## C14H11NO4 (space group C2/c)
r²SCAN+rVV10 results
nearest neighbours (H–O): 1.01 Å
nearest neighbours (H–N): 1.02 Å
nearest neighbours (C–H): 1.08 Å
nearest neighbours (C–O): 1.24 Å
nearest neighbours (C–C): 1.38 Å
nearest neighbours (C–N): 1.38 Å

## GaRu2As (space group P4/mmm)
r2SCAN results
nearest neighbours (Ru–As): 2.59 Å
nearest neighbours (Ru–Ga): 2.63 Å

## Au5Si (space group P1)
r2SCAN results
nearest neighbours (Au–Si): 2.41 Å

## CrIn2MnO6 (space group P1)
r²SCAN+U results
nearest neighbours (Mn–O): 1.93 Å
nearest neighbours (Cr–O): 1.95 Å
nearest neighbours (In–O): 2.08 Å

## NiPt3 (space group P-6m2)
r2SCAN results
nearest neighbours (Ni–Pt): 2.58 Å
nearest neighbours (Pt–Pt): 2.74 Å

## Al6Co5Li (space group Cmmm)
r2SCAN results
nearest neighbours (Co–Al): 2.44 Å
nearest neighbours (Li–Al): 2.49 Å

## Ga2MnTa3C2 (space group P3m1)
r2SCAN results
nearest neighbours (Mn–C): 2.08 Å
nearest neighbours (Ta–C): 2.14 Å
nearest neighbours (Mn–Ga): 2.66 Å
nearest neighbours (Ta–Ga): 2.80 Å

## Fr2(OH)Cl (space group P21/m)
r²SCAN+rVV10 results
nearest neighbours (O–H): 0.97 Å
nearest neighbours (Fr–O): 2.89 Å
nearest neighbours (H–Cl): 3.17 Å

## PdIr5Mo2 (space group Amm2)
r2SCAN results
nearest neighbours (Ir–Ir): 2.69 Å
nearest neighbours (Mo–Ir): 2.70 Å
nearest neighbours (Mo–Pd): 2.71 Å

## KBaPuBr6 (space group P42nm)
r²SCAN+U results
nearest neighbours (Pu–Br): 2.89 Å
nearest neighbours (Ba–Br): 3.20 Å
nearest neighbours (K–Br): 3.23 Å

## Re2Cs2S5 (space group R-3c)
r²SCAN+rVV10 results
nearest neighbours (S–S): 2.09 Å
nearest neighbours (Re–S): 2.40 Å
nearest neighbours (Cs–S): 3.38 Å

## PtRh2Fe (space group Pmm2)
r2SCAN results
nearest neighbours (Fe–Rh): 2.63 Å
nearest neighbours (Rh–Rh): 2.65 Å
nearest neighbours (Fe–Pt): 2.68 Å